DFT results

Hf5ZrN6 (space group P2/m, no. 10), +3.38% shear strain between [010] and [001] by DFT (PBE) -> theoretical VBM–CBM gap 0.00 eV
Ba3HfTi2O9 (space group P4/mmm, no. 123) by HSE06 hybrid DFT -> theoretical VBM–CBM gap 3.14 eV
α-zirconium monosilicide (space group Pnma, no. 62), -0.8% biaxial strain in the (001) plane by DFT (PBEsol) -> theoretical VBM–CBM gap 0.00 eV [experimental value: unstrained ZrSi (B27, Pnma): band gap = 0 eV (metallic, no gap)]
Sn3Se5S, two-dimensional crystal, +3% biaxial strain in its plane by DFT (PBE) -> theoretical VBM–CBM gap 0.97 eV
KLaTi2O6 (space group Fm-3m, no. 225) by HSEsol -> theoretical VBM–CBM gap 3.12 eV
ordered Hf0.8Zr0.2N (space group R-3m, no. 166), +1% biaxial strain in the (010) plane by AM05 -> theoretical VBM–CBM gap 0.00 eV
ordered HfSn0.5Si0.25Ge0.25O4 (space group P-4m2, no. 115), -3% uniaxial strain along [100] by DFT (PBEsol) (remark: doubtful: the cells may differ in a second way, such as a distortion that only some of them made, so their differences needn't come from the stated change) -> theoretical VBM–CBM gap 2.82 eV
ordered Rb0.5K0.5Br0.5I0.5 (space group P4/mmm, no. 123) by GW (G₀W₀@PBE) -> theoretical VBM–CBM gap 6.23 eV
CoNiSi2Sb2 (space group R3m) by DFT (PBE) -> theoretical VBM–CBM gap 0.00 eV
FeBN2 (space group P-6m2) by DFT (PBE) -> theoretical VBM–CBM gap 0.00 eV
zinc-blende gallium mononitride, at 8 GPa by r2SCAN meta-GGA -> theoretical VBM–CBM gap 2.39 eV [experimental value: GaN (zincblende, F-43m) at ambient pressure: band gap = 3.3 eV (0 K)]
SbGaP2 (space group Pmmn) by DFT (PBEsol) -> theoretical VBM–CBM gap 0.00 eV
ordered MoS0.5Se1.5 (space group Pmn21, no. 31), -0.8% biaxial strain in the (001) plane by GFN1-xTB (tight binding) (remark: doubtful: it relaxed to a cell whose proportions differ from the given one's by over 8%) -> theoretical VBM–CBM gap 1.11 eV
Pb4Nb2O9 (space group P-3m1, no. 164), at 4 GPa by PBE0@PBE -> theoretical VBM–CBM gap 3.84 eV
RuNiZnSn (space group P4mm, no. 99) by DFT (PBE) -> theoretical VBM–CBM gap 0.00 eV
MnRu2Co (space group Imm2, no. 44) by optB88-vdW -> theoretical VBM–CBM gap 0.00 eV
BeAg2SiC2 (space group P-6m2, no. 187) by rev-vdW-DF2 -> theoretical VBM–CBM gap 0.00 eV
KBiHf2O6 (space group Amm2, no. 38) by GW (G₀W₀@PBEsol) -> theoretical VBM–CBM gap 4.94 eV
Ge2SiN4 (space group Fd-3m) by RPBE -> theoretical VBM–CBM gap 1.87 eV
Mg2CeLa (space group Fm-3m, no. 225), -0.5% biaxial strain in the (001) plane by DFT (PBEsol) -> theoretical VBM–CBM gap 0.00 eV
InAl2P3 (space group P3m1, no. 156), +2% uniaxial strain along [1-100] by GW (G₀W₀@PBE) -> theoretical VBM–CBM gap 1.81 eV
ordered MnAs0.25P0.75 (space group P-6m2, no. 187) by DFT-LDA -> theoretical VBM–CBM gap 0.00 eV
La2WO6 (space group I-42m), +2% biaxial strain in the (001) plane by HSE06@PBE -> theoretical VBM–CBM gap 5.84 eV
RuCuAl4 (space group P4/nmm, no. 129), -2% biaxial strain in the (001) plane by PW91 -> theoretical VBM–CBM gap 0.00 eV